[ωB97M-V/SMD//B3LYP-D4] H3O⁺-mediated Si–N hydrolysis in the SiN_x cluster model Si(NH2)3-NHSiF3 in aqueous acid, 3 further explicit waters, etchant at 1 mol/L, associative path (remark: this method missed its lab check): electronic energy of the fourth transition state relative to the separated reactants (3 H transfers) = -109.0 kJ/mol, electronic energy of the fourth intermediate relative to the separated reactants (adduct) = -203.1 kJ/mol, electronic energy of the fifth transition state relative to the separated reactants (Si-N breaks and H transfer) = -92.6 kJ/mol, electronic energy of the product complex relative to the separated reactants = -195.5 kJ/mol
[ωB97M-V//ωB97X-D3(BJ)] the gas-phase dissociative electron attachment e⁻ + CHClBr2 → CClBr2 + H⁻ (remark: not checked against measurements): thermochemical threshold energy at 0 K = 3.20 eV
[DFT (r2SCAN)] amorphous InGaZnO4, O atom (bonded to 1 In, 1 Ga and 1 Zn; 3.91 Å from the defect) at interstitial H (charge -1; as H on metal; nearest metals In at 1.9 Å, Zn at 2.1 Å, Ga at 2.1 Å, Zn at 2.3 Å and In at 3.1 Å) (remark: such values missed their lab check; a learned potential made the glass; usually not the lowest form at this charge): quadrupole coupling C_Q of ¹⁷O = 5.80 MHz, field-gradient asymmetry η = 0.59
[r2SCAN+rVV10] non-polar Pbcn phase of Hf0.5Zr0.5O2 with 6.25% of the cations replaced by Ce, clamped to the polar phase's (001) plane at -2% biaxial strain, in its own lowest orientation, one quasi-random Hf15Zr15Ce2O64 cell: volume per cation site = 36.59 Å³, mean in-plane stress (positive if tensile) = -3.0 GPa
[DFT-PBEsol] Zn diffusing along the Σ7 (321) grain boundary with symmetric tilt about [-111] in face-centred cubic Al (remark: the same calculation in r2SCAN missed its lab check): segregation energy from its most stable site in bulk Al (negative if bound) = -0.23 eV
[unimolecular rate theory on r2SCAN-D4//PBE0-D3(BJ)] gaseous SiCl3OC(CH3)(CHC(CH3)(O)), 10 Pa in 100 Pa of N2 (remark: the same calculation in ωB97M-V missed its lab check on main-group rates; faster routes may be missing): log10 of the total one-step unimolecular decomposition rate in s⁻¹ (100 °C) = -26.5, log10 of the total one-step unimolecular decomposition rate in s⁻¹ (200 °C) = -17.6, log10 of the total one-step unimolecular decomposition rate in s⁻¹ (300 °C) = -11.5, log10 of the total one-step unimolecular decomposition rate in s⁻¹ (400 °C) = -6.9, temperature at which the total one-step unimolecular decomposition rate reaches 0.01 s⁻¹ = 550 °C
[rev-vdW-DF2//r2SCAN+rVV10] hexacoordinate site on the (100) face of ScF3, reaction Sc(CH3)* + F* + CH4(g) → Sc(CH3)2* + HF(g) at a top Sc atom (originally bonded to 6 F), 1.62 nm² cell (remark: not checked against measurements): reaction energy of the ligand's uptake = 2.96 eV
[B2GP-PLYP-D3(BJ)//ωB97X-D3(BJ)] gaseous Zr(OiPr)2, name: diisopropoxozirconium (remark: not checked against measurements; a ground state's spin is unsure; spin-contaminated): vertical electron affinity = 0.17 eV
[PBE0-D3(BJ)] the gas-phase reaction MoF2(OH)3 → MoF(OH)3 + F: Mo-F distance to the leaving ligand in the reactant = 1.917 Å, total Wiberg-Mayer bond order to the leaving ligand = 0.60, relaxed force constant of the bond that breaks = 314 N/m, Bader charge on the leaving ligand in the reactant = -0.69 e, electronic dissociation energy to unrelaxed fragments = 494 kJ/mol
[r2SCAN-D4//ωB97X-D3(BJ)] the gas-phase reaction NH3 + cyclo[OSiH2OSiH2] → NH2SiH2OSiH2OH, second reactant: a molecular model of a siloxane ring of two Si; surface modeled: silica (remark: not checked against measurements): reaction enthalpy at 298 K = -84.3 kJ/mol
[DFT (r2SCAN)] amorphous ternary oxide containing indium and zinc in a mole ratio of 2 to 1, O atom (bonded to 4 In; 2.40 Å from the defect) at an O vacancy holding two H (charge 0; as two H on metals; the missing O was bonded to 4 In; nearest metals In at 2.1 Å, In at 2.2 Å, In at 2.7 Å, In at 3.0 Å and In at 3.5 Å) (remark: not checked against measurements; a learned potential made the glass; the structure isn't a minimum in HSE06; with the core hole its sign may differ): initial-state O 1s binding-energy shift (relative to its element's mean in the defect-free film) = 0.27 eV, initial-state O 1s binding-energy shift (relative to the same atom without the defect) = -0.39 eV
[HSE06 on r2SCAN geometries] an extra Al atom in fluorosilicate glass (SiOF) with 7% F, charge 0, mean over cells' lowest sites (remark: not checked against measurements; the glass is a bond-switching model): solution energy (against a free Al atom) = -1.17 eV
[hybrid DFT (HSE06)] low quartz (silica), Hg substitutional on Si (HgSi), net spin 0 μB at charge 0 and 1 μB at charge -1, in a metastable form at charge -1 (remark: a lower electronic state was found; such energies were too low in their lab check): vertical photoionization energy (electron release from charge -1) = 6.71 eV, vertical emission energy if radiative (hole capture at charge -1) = 1.12 eV
[LC-ωPBE-D3(BJ)/SMD//B3LYP-D4] Si-Si bond cleavage in SiH2(OH)-SiH2OH (a cluster model of silicon) by OH⁻ in aqueous solution, 3 further explicit waters, etchant at 1 mol/L, associative path (remark: this method missed its lab check): Gibbs energy barrier at 25 °C (largest rise from the reactants or any minimum reached first) = 61.1 kJ/mol, log10 of the Eyring rate per bond in s⁻¹ (25 °C, 1 mol/L of etchant) = 2.1
[hybrid DFT (HSE06)] water interstitial (H2O or 2 OH) in amorphous In-Ga-Zn oxide of atomic ratio In:Ga:Zn = 5:1:6, at a site beside a void where it rests at charge 0 as two hydroxyls, with O bonded to Zn at 2.09 Å, In at 2.27 Å, In at 2.30 Å, and O bonded to Zn at 1.96 Å, Zn at 2.05 Å, Zn at 2.23 Å (remark: a learned potential made the glass; not checked against measurements, and a related check on crystals missed; one site in one model; includes a lasting rearrangement of the glass): energy as two hydroxyls less that as the whole molecule = -0.22 eV
[HSE06-D3(BJ)//r2SCAN+rVV10] H-covered Ge(001)-2×1, with its top layer of Si, reaction H* + H* → H2(g) (recombinative desorption) at the two atoms of one dimer (Si-H and Si-H), 2.56 nm² cell (remark: not checked against measurements): reaction energy (to the separated products) = 2.12 eV, reaction energy (to the adsorbed products, before desorption) = 2.06 eV, desorption energy of the gaseous product = 0.07 eV
[PBEsol on HSE06 geometries] silicon, Ni interstitial neighboring a substitutional Al impurity (Ni_i–Al_Si), charge 0, spin 1/2, about Cs symmetry, nucleus: Si with 1 Ni at 2.31 Å, 3 Si at 2.34 to 2.37 Å and 1 Al at 2.56 Å, 2.31 Å from the atom with the most spin, mean of 2 alike: net spin on the atom (in its Voronoi cell) = 0.070 electrons
[PBEsol on rescaled r2SCAN geometries] MoSi2 (space group I4/mmm), free-standing 0.59 nm thick (101) film, 6 atomic layers, both faces Si-terminated and cut 0.99 Å above the next Mo layer, with 7.4 Cl atoms/nm² adsorbed in an ordered layer on the top face, 300 K, current along [1-1-1] (remark: not checked against measurements; the adsorbed atoms are so close that they probably repel and overlap): ballistic conductance per width (Fermi level shifted by -0.2 eV) = 2.29 G₀/nm, ballistic conductance per width (Fermi level shifted by -0.1 eV) = 2.60 G₀/nm, ballistic conductance per width (Fermi level shifted by +0.1 eV) = 2.65 G₀/nm, ballistic conductance per width (Fermi level shifted by +0.2 eV) = 2.26 G₀/nm
[CCSD(T)//ωB97X-D3(BJ)] formation of the CH2F⁺/CH3⁻ ion pair in electron collisions with free C2H5F molecules, parent molecule: fluoroethane (remark: not checked against measurements): thermochemical threshold energy at 0 K = 12.85 eV
[PBEsol ΔSCF on r2SCAN+rVV10 geometries] pristine ruthenium (0001) substrate, C atom (in C2H5S; bonded to 2 H, C and S) of the adsorbed product of the step EtSH → SEt* + H* (EtSH dissociates at a bond to H), coverage 0.99 per nm² (remark: not checked against measurements; the product may have lower forms): core-level C 1s binding-energy shift (relative to C bonded to 2 H, C and S in gaseous EtSH, after adding the adsorbate-free surface's work function) = -1.47 eV
[r2SCAN-D4/SMD//B3LYP-D4 with 12 explicit outer waters] the aqueous equilibrium [IrCl5(H2O)]²⁻ + Cl⁻ ⇌ [IrCl6]³⁻ + H2O (remark: the same calculation in ωB97M-V/SMD missed its lab check; the method's mean absolute error on like measurements is 1.9 log units): log10 of the binding constant at 25 °C = -7.5
[r2SCAN on r2SCAN+rVV10 geometries] a-SiCN:H with 21 at.% H (modeled as Si46N32C26H28), one Xe atom, at one cell's lowest site, centred 2.22 Å from the nearest atom of the undisturbed glass, closest contact Xe to H 2.30 Å (remark: not checked against measurements; the glass is a bond-switching model): solution energy (from the free gas, negative if bound) = 1.41 eV
[HSE06 on r2SCAN geometries] amorphous ternary oxide containing indium and zinc in a mole ratio of 1 to 1, O atom (bonded to 3 In and 1 Zn; 3.00 Å from the defect) at an O vacancy holding two H (charge 0; as two H on metals; the missing O was bonded to 3 In and 1 Zn; nearest metals Zn at 1.9 Å, In at 2.1 Å, In at 2.2 Å, In at 2.7 Å and Zn at 3.2 Å) (remark: such values missed their lab check; a learned potential made the glass): quadrupole coupling C_Q of ¹⁷O = -2.82 MHz
[ωB97M-V/C-PCM//B3LYP-D4] breaking of the B-O bond in a cluster model of B2O3, B(OH)2-OB(OH)2, on reaction with H3PO4 in the aqueous phase, 3 further explicit waters, etchant at 1 mol/L, associative path (remark: this method missed its lab check): Gibbs energy barrier at 25 °C (largest rise from the reactants or any minimum reached first) = 44.7 kJ/mol, log10 of the Eyring rate per bond in s⁻¹ (25 °C, 1 mol/L of etchant) = 5.0
[rev-vdW-DF2 on r2SCAN+rVV10 geometries] fluorosilicate glass (SiOF) with 7 atomic percent fluorine (model composition Si36F8O68), reaction Si-F + H2 → Si-H + HF of one molecule with one Si-F bond, lowest found in a search over such bonds (remark: the same calculation in r2SCAN+rVV10 missed its lab check on reaction energies; the glass is a bond-switching model): reaction energy (from the free gas and the empty glass, with the by-product removed to the gas, negative if favourable) = 1.25 eV
[ωB97M-V//r2SCAN+rVV10] a-HfO2 with an OH site density of 6.7 sites/nm², reaction [C2H5O]* + Ru(EtCp)2 → EtCp* + [C2H5O]Ru(EtCp) (Ru(EtCp)2 = bis(ethylcyclopentadienyl)ruthenium) at a full inhibitor layer of ethanol (bound by EtOH + OH* → C2H5O* + H2O; 5.9 per nm²), less one molecule per cell,, 1.19 nm² cell (remark: not checked against measurements; from a constrained structure, not a true saddle; one patch of a glass that a learned potential made): transition-state energy (relative to the separated reactants) = 4.80 eV, activation barrier (from the adsorbed state) = 5.84 eV
[r2SCAN ΔSCF on r2SCAN+rVV10 geometries] bare Mo(110), O atom (bonded to Mo, and to Mo of the surface) of intact adsorbed MoO2Cl2, coverage 0.89 per nm² (remark: its lab check passed, but had no case like this; partly dissociated, with a bond stretched by over 18%; at best metastable, as a reacted form is lower): core-level O 1s binding energy (from the Fermi level, calibrated to one measured line) = 529.84 eV
[r2SCAN+rVV10] polar orthorhombic (Pca21) Hf0.5Zr0.5O2 with Bi on 12.5% of the cation sites and compensating vacancies on 3.12% of the O sites, stress-free, one quasi-random Hf14Zr14Bi4O62 cell, single domain, axis 1 the long one and 3 along the polarization as counted from fluorite (remark: not checked against measurements): piezoelectric constant e33 = -1.68 C/m², piezoelectric constant e31 = -1.80 C/m², piezoelectric constant e32 = -1.82 C/m², piezoelectric constant e15 = -0.45 C/m², piezoelectric constant e24 = 0.65 C/m²
[r2SCAN-D4//ωB97X-D3(BJ)] the gas-phase dissociative ionization e⁻ + SeO2Cl2 → SeOCl2⁺ + O + 2 e⁻ (remark: not checked against measurements): thermochemical threshold energy at 0 K = 13.06 eV
[transition-state theory on PBEsol] single Rh adatom on Rh(111) with 25% of the surface-layer atoms replaced by Mg (remark: not checked against measurements; the added element's arrangement is assumed): rate per path of hopping in the easiest direction (25 °C) = 0.00060 s⁻¹, rate per path of hopping in the easiest direction (100 °C) = 0.82 s⁻¹, rate per path of hopping in the easiest direction (250 °C) = 3100 s⁻¹, rate per path of hopping in the easiest direction (400 °C) = 290000 s⁻¹
[DFT (r2SCAN)] tantalum carbide (space group Fm-3m, No. 225), Mn interstitial migration: Bader charge of Mn (at the transition state) = 0.28 e, magnetic moment of Mn (at the transition state) = 0.0 μB, relaxation volume (at the transition state) = 17.4 Å³, shortest Mn-C distance (at the transition state) = 1.83 Å, shortest Mn-Ta distance (at the transition state) = 2.00 Å
[r2SCAN+rVV10] isolated slab of 6 cation layers cut parallel to the (001) plane of β-Ga2O3 (space group C2/m), indexed on a 12.2 × 3.0 × 5.8 Å cell, 2×1 cell, with 2 × (O replaced by NH) on each face per 37 Å² cell (remark: not checked against measurements): mean bond length of NH bound to 2 cations (at the surface) = 1.85 Å, mean Bader charge of NH bound to 2 cations (at the surface) = -1.02 e, mean bond length of NH bound to 3 cations (at the surface) = 1.98 Å, mean Bader charge of NH bound to 3 cations (at the surface) = -1.03 e, mean bond length of O bound to 2 cations (at the surface) = 1.80 Å, mean Bader charge of O bound to 2 cations (at the surface) = -1.25 e